Calculated properties

HSE06 gives an isolated sheet of PbAt2 (P6_3mc) (4L) a calculated smallest valence-to-conduction band gap at the same k-point of 2.245 eV and a direction-averaged hole mass m_h (harmonic mean) of 3.143 mₑ.
r²SCAN+rVV10 gives the (100) surface of KGeNO (Pca21) (11.5 Å film) a calculated smallest valence-to-conduction band gap at the same k-point of 2.769 eV.
PBEsol predicts that lead diselenide (100) (I4/mcm) (12.8 Å thick layer) (remark: doubtful: the gap is so narrow that the bands may be crossed or inverted) has a calculated smallest valence-to-conduction band gap at the same k-point of 0.413 eV.
LDA predicts that CsAsH (010) (C2/m) (11.3 Å thick layer) has a calculated smallest valence-to-conduction band gap at the same k-point of 0.170 eV.
HSE06 gives Li2Ba2ThS5 (C2/m) a calculated smallest valence-to-conduction band gap at the same k-point of 3.046 eV.
HSE06@PBE predicts that Zn2CdO3 (100) (Cmc2_1) (10.1 Å thick layer) has a calculated smallest valence-to-conduction band gap at the same k-point of 2.358 eV.
HSE06+D3 gives NaAlP2Se6 (C2) a calculated smallest valence-to-conduction band gap at the same k-point of 3.090 eV.
LDA gives Ag2AsSe3 (100) (Imm2) (9.1 Å thick layer) a calculated smallest valence-to-conduction band gap at the same k-point of 0.536 eV.
PBEsol predicts that InAl3P2As2 (010) (Cm) (10.0 Å thick layer) has a calculated smallest valence-to-conduction band gap at the same k-point of 1.204 eV.
HSE06 predicts that NaLiZnSe2 (001) (C2/m) (7.9 Å thick layer) has a calculated smallest valence-to-conduction band gap at the same k-point of 2.763 eV.
HISS gives TiWO5 (010) (Cm) (5.7 Å thick layer) a calculated smallest valence-to-conduction band gap at the same k-point of 4.407 eV.
HSE06 gives Sr2LuNbO6 double perovskite (010) (11.6 Å thick layer) a calculated smallest valence-to-conduction band gap at the same k-point of 4.544 eV.
r²SCAN+SOC predicts that Al5As2Sb3 (R3m) has a calculated smallest valence-to-conduction band gap at the same k-point of 0.821 eV.
LDA predicts that Cu2HgSiSeTe3 (010) (Cm) (12.8 Å thick layer) (remark: doubtful: the cells may differ in a second way, such as a distortion that only some of them made, so their differences needn't come from the stated change) has a calculated smallest valence-to-conduction band gap at the same k-point of 0.360 eV.
HSE12s gives the (11-20) surface of Ga4AlN2P3 (R3m) (7.2 Å film) a calculated smallest valence-to-conduction band gap at the same k-point of 1.990 eV.
LDA predicts that a (100) slab of Ba2CdB2O6 (approximately 8 Å thick, with Pb on the outermost Ba sites) has a calculated smallest valence-to-conduction band gap at the same k-point of 2.781 eV.
HSE06+D3(BJ) predicts that an isolated sheet of CuAsO2 (P-1) (3L) has a calculated smallest valence-to-conduction band gap at the same k-point of 2.561 eV and a direction-averaged hole mass m_h (harmonic mean) of 1.044 mₑ.
mBEEF predicts that LiMgCl2Br (P2_1/m) has a calculated smallest valence-to-conduction band gap at the same k-point of 6.100 eV.
HLE16 gives Rb2LiAlF6 (11-20) (P-3m1) (11.7 Å thick layer) a calculated smallest valence-to-conduction band gap at the same k-point of 7.252 eV.
HSE06 gives Cs2Rb2OAt2 (100) (I4/mmm) (8.5 Å thick layer) a calculated smallest valence-to-conduction band gap at the same k-point of 1.539 eV.
HSE12 predicts that a (010) slab of BeHg4Te5 (~9 Å thick, indexed on the ordered crystal's axes, outermost Te replaced by Se) has a calculated smallest valence-to-conduction band gap at the same k-point of 1.619 eV.
HISS+SOC predicts that a sheet of TeAsI (P21/m) (1 layer) has a calculated smallest valence-to-conduction band gap at the same k-point of 1.657 eV.
HSEsol gives Ag2ClBr (110) (I-42d) (10.6 Å thick layer) a calculated smallest valence-to-conduction band gap at the same k-point of 2.731 eV.
r2SCAN predicts that the (010) surface of Sc3GaAlN5 (Imm2) (4.4 Å film) has a calculated smallest valence-to-conduction band gap at the same k-point of 1.576 eV.
HISS predicts that CaPtH4 (Immm) has a calculated smallest valence-to-conduction band gap at the same k-point of 2.939 eV.
GW (G0W0@PBE) gives YInSe3 (P2_1/m) a calculated smallest valence-to-conduction band gap at the same k-point of 2.311 eV.
HSE06 predicts that PbCd2STe2 (11-20) (P3m1) (4.7 Å thick layer) has a calculated smallest valence-to-conduction band gap at the same k-point of 2.881 eV.
SG4 predicts that Cs2LiSb (010) (Cmcm) (21.8 Å thick layer) has a calculated smallest valence-to-conduction band gap at the same k-point of 0.390 eV.
Measurements on bulk Ga0.5In0.5Sb (alloy, F-43m) find a band gap of 0.34 eV. HSE06 predicts that InGaSb2 (110) (Pmc2_1) (11.6 Å thick layer) has a calculated smallest valence-to-conduction band gap at the same k-point of 1.207 eV.
HSE06 predicts that HfTiSe4 (110) (Imma) (10.3 Å thick layer) has a calculated smallest valence-to-conduction band gap at the same k-point of 0.980 eV.
r2SCAN predicts that AgZn2AlSe4 (I-42m) has a calculated smallest valence-to-conduction band gap at the same k-point of 1.662 eV.
HSEsol gives InAlSe2 (C2/c) a calculated smallest valence-to-conduction band gap at the same k-point of 1.466 eV.